DFT results

hexagonal Mg-Sc-Ni compound Mg2Sc3Ni3 (space group P63/mcm), neutral antisite Sc on the Mg sublattice (ScMg), 32-atom cell, chemical potentials of the pure elements
functional: DFT (r2SCAN)
energy of formation: -0.19 eV

trigonal Ga8TeSe5S2 (space group P3m1), neutral antisite S on the Ga sublattice (SGa) (site 7 of 8), 48-atom cell, chemical potentials of the pure elements
functional: PBEsol+D3
remark: doubtful: it includes the strain energy of another functional's geometry
energy of formation: 2.19 eV

orthorhombic magnesium copper oxide MgCu2O4 (space group Imma), neutral Cu vacancy (VCu) (6-fold site), 28-atom cell, chemical potentials of the pure elements
functional: DFT (PBEsol)
energy of formation: 4.42 eV

orthorhombic barium copper fluoride Ba2CuF6 (space group Cmce), neutral F vacancy (VF) (3-fold site), 36-atom cell, chemical potentials of the pure elements
functional: DFT (r2SCAN)
energy of formation: 4.08 eV

orthorhombic cesium vanadium selenide CsVSe3 (space group C2221), neutral Se vacancy (Vac_{Se}) (next to 2 V), 40-atom cell, chemical potentials of the pure elements
functional: r2SCAN+D3(BJ)
remark: doubtful: it includes the strain energy of another functional's geometry
energy of formation: 0.06 eV

monoclinic ordered InP0.5As0.5 (space group Cm), neutral In vacancy (VIn) (site 2 of 8), 32-atom cell, chemical potentials of the pure elements
functional: DFT (PBEsol)
energy of formation: 3.92 eV

monoclinic potassium zinc telluride K2ZnTe2 (space group C2/c), neutral interstitial K (K_{i}), 30-atom cell, chemical potentials of the pure elements
functional: PET-OMat-S+D3(BJ) (machine-learned potential)
energy of formation: 0.37 eV

monoclinic hafnium zirconium tin sulfide Hf2ZrSn2S10 (space group Cm), neutral S vacancy (VS) (site 3 of 10), 30-atom cell, chemical potentials of the pure elements
functional: r2SCAN+D3(BJ)
energy of formation: 2.89 eV